wurtzite GaN, La replacing Ga (LaGa), q = +1, spin S = 1/2; r2SCAN (remark: rough, as its electronic state depends on the k-points); d_NN(La–N): 2.27 angstrom; interatomic distance r(La–N) to the 2nd through 3rd closest N atoms: 2.28 angstrom; d(La–N) for the 4th nearest N atom: 2.31 angstrom